Calculated properties

gaseous ZrHF3, name: trifluorohydridozirconium by ωB97M-V//ωB97X-D3(BJ) => H 1s share of the orbital emptied by vertical ionization 63 %, Zr 4d share of the orbital emptied by vertical ionization 20 %, Zr 5s share of the orbital emptied by vertical ionization 11 %, root-mean-square radius of the orbital emptied by vertical ionization 1.2 Å
gaseous LaH(OMe)2, name: hydridodimethoxolanthanum by ωB97M-V//ωB97X-D3(BJ) => H 1s share of the orbital emptied by vertical ionization 65 %, La 5d share of the orbital emptied by vertical ionization 12 %, La 6s share of the orbital emptied by vertical ionization 10 %, O 2p share of the orbital emptied by vertical ionization 7 %, root-mean-square radius of the orbital emptied by vertical ionization 1.6 Å
gaseous ZnHF, name: fluorohydridozinc by ωB97M-V//ωB97X-D3(BJ) => H 1s share of the orbital emptied by vertical ionization 60 %, Zn 4s share of the orbital emptied by vertical ionization 19 %, F 2p share of the orbital emptied by vertical ionization 16 %, root-mean-square radius of the orbital emptied by vertical ionization 1.5 Å
gaseous GaH3, name: gallium trihydride by ωB97M-V//ωB97X-D3(BJ) => H 1s share of the orbital emptied by vertical ionization 67 %, Ga 4p share of the orbital emptied by vertical ionization 27 %, share of the orbital emptied by vertical ionization that lies outside the free atoms' occupied shells 5 %, root-mean-square radius of the orbital emptied by vertical ionization 1.6 Å
gaseous InH3(NH3), name: amminetrihydridoindium by ωB97M-V//ωB97X-D3(BJ) => H 1s share of the orbital emptied by vertical ionization 67 %, In 5p share of the orbital emptied by vertical ionization 28 %, root-mean-square radius of the orbital emptied by vertical ionization 1.8 Å
gaseous AlH3(thf), name: trihydrido(tetrahydrofuran)aluminium by ωB97M-V//ωB97X-D3(BJ) => H 1s share of the orbital emptied by vertical ionization 70 %, Al 3p share of the orbital emptied by vertical ionization 24 %, root-mean-square radius of the orbital emptied by vertical ionization 1.7 Å
gaseous InH3(NHMe2), name: (dimethylamine)trihydridoindium by ωB97M-V//ωB97X-D3(BJ) => H 1s share of the orbital emptied by vertical ionization 67 %, In 5p share of the orbital emptied by vertical ionization 28 %, root-mean-square radius of the orbital emptied by vertical ionization 1.8 Å
gaseous HfH2Cl2, name: dichlorodihydridohafnium by ωB97M-V//ωB97X-D3(BJ) => H 1s share of the orbital emptied by vertical ionization 65 %, Hf 5d share of the orbital emptied by vertical ionization 26 %, share of the orbital emptied by vertical ionization that lies outside the free atoms' occupied shells 5 %, root-mean-square radius of the orbital emptied by vertical ionization 1.7 Å
gaseous BH3(CO), name: carbonyltrihydridoboron by ωB97M-V//ωB97X-D3(BJ) => H 1s share of the orbital emptied by vertical ionization 48 %, B 2p share of the orbital emptied by vertical ionization 36 %, O 2p share of the orbital emptied by vertical ionization 7 %, share of the orbital emptied by vertical ionization that lies outside the free atoms' occupied shells 7 %, root-mean-square radius of the orbital emptied by vertical ionization 1.4 Å
gaseous BaH2, name: barium dihydride by ωB97M-V//ωB97X-D3(BJ) => H 1s share of the orbital emptied by vertical ionization 87 %, share of the orbital emptied by vertical ionization that lies outside the free atoms' occupied shells 10 %, root-mean-square radius of the orbital emptied by vertical ionization 2.2 Å